rev-vdW-DF2//r2SCAN+rVV10 gives the reaction Mo(C6H6)* + H2 → MoH(C6H6)* + H* (with that H on an atom that held the fragment, with further changes of bonds) on amorphous Si3N4 with 4.3 NH2 and 4.3 NH per nm², carrying the product of Mo(C6H6)2 → Mo(C6H6)* + C6H6 (1.16 nm² cell) (remark: not checked against measurements; a lower path may exist; its edge-sharing tetrahedra may be unusually reactive; one patch of a glass that a learned potential made; the precursor's own reaction is doubtful; the slab has a lower form) a transition-state energy (relative to the separated reactants) of 1.20 eV. rev-vdW-DF2//r2SCAN+rVV10 gives the reaction [C3H8N]* + HfCl4 → Cl* + [C3H8N]HfCl3* at a full inhibitor layer of trimethylamine (bound by NMe3 → C3H8N* + ½ H2; 3.2 per nm²) on clean ruthenium (0001) surface (1.57 nm² periodic slab model) (remark: not checked against measurements; the top may be a constrained point on the way into the layer) a transition-state energy (relative to the separated reactants) of 0.07 eV. optB88-vdW//r2SCAN+rVV10 predicts that the reaction O-H* + Mo(cht)(CO)3 → O-Mo(CO)3(cht·H)* (Mo(cht)(CO)3 = tricarbonyl(cycloheptatriene)molybdenum) at a full inhibitor layer of butylphosphonic acid (bound by BuPO3H2 + OH* → PC4H10O3* + H2O; 3.4 per nm²), less one molecule per cell, on a-SiO2 slab with 4.1 surface OH per nm² (1.45 nm² periodic slab model) (remark: not checked against measurements; one patch of a glass that a learned potential made; the slab has a lower form) has a transition-state energy (relative to the separated reactants) of 0.24 eV, an activation barrier (from the adsorbed state) of 1.27 eV, a shift of the transition-state energy by the inhibitor (inhibited less uninhibited surface, each at its best site) of 0.50 eV and a reaction energy (from the separated reactants to the adsorbed products) of 0.14 eV. HSE06-D3(BJ)//r2SCAN+rVV10 predicts that the reaction Hf(NMe2)4 → HfC8H24N4(H)* (in which the surface's O-H bond parts, with what it took from the surface in brackets; Hf(NMe2)4 = tetrakis(dimethylamido)hafnium) at a full inhibitor layer of trichloro(propyl)silane (bound by Si(nPr)Cl3 + H* → SiC3H7Cl2* + HCl; 2.5 per nm²), less one molecule per cell, on a-HfO2 slab with 6.7 surface OH per nm² (1.19 nm² periodic slab model) (remark: not checked against measurements; one patch of a glass that a learned potential made) has a transition-state energy (relative to the separated reactants) of -0.89 eV, an activation barrier (from the adsorbed state) of 0.25 eV and a shift of the transition-state energy by the inhibitor (inhibited less uninhibited surface, each at its best site) of 1.58 eV. r2SCAN+rVV10 gives the reaction Hf(NMe2)4 → C8H23HfN4* + H* (by C-H scission; Hf(NMe2)4 = tetrakis(dimethylamido)hafnium) at a full inhibitor layer of 1,3-dimethylimidazol-2-ylidene (bound by IMe → C5H7N2* + ½ H2; 3.4 per nm²) on clean tungsten (110) surface (1.48 nm² periodic slab model) (remark: not checked against measurements) a transition-state energy (relative to the separated reactants) of 0.89 eV, an activation barrier (from the adsorbed state) of 1.64 eV, a shift of the transition-state energy by the inhibitor (inhibited less uninhibited surface, each at its best site) of 4.51 eV and a reaction energy (from the separated reactants to the adsorbed products) of 0.17 eV. HSE06-D3(BJ)//r2SCAN+rVV10 predicts that the reaction [C2H3O2]* + Mo(C6H6)2 → [C2H3O2]Mo(C6H6)* + C6H6 at a full inhibitor layer of acetic acid (bound by AcOH + OH* → C2H3O2* + H2O; 5.4 per nm²) on amorphous Al2O3 with 7.2 OH per nm² (1.11 nm² cell) (remark: not checked against measurements; a structure isn't fully relaxed; from a constrained structure, not a true saddle; one patch of a glass that a learned potential made; the reference layer relaxed to a lower form; the slab has a lower form) has a transition-state energy (relative to the separated reactants) of 1.13 eV.